Computed values

Ga1 S1 in No. 166 was studied in PBEsol on HSE06 bands + SOC, where its mean mobility of electrons over crystal directions at room temperature equals 76.61 cm²/(V s), its electron mobility perpendicular to the c axis at room temperature equals 67.31 cm²/(V s), its μe along c at room temperature equals 95.21 cm²/(V s), its μh (300 K, directional average) equals 66.13 cm²/(V s), its 300 K ab-plane hole mobility μh equals 20.47 cm²/(V s) and its hole mobility along the c axis at room temperature equals 157.4 cm²/(V s). Measurements on Ga1 S1 (P63/mmc) find an electron mobility of 12 cm²/(V s) (Hall mobility) and a hole mobility of 80 cm²/(V s).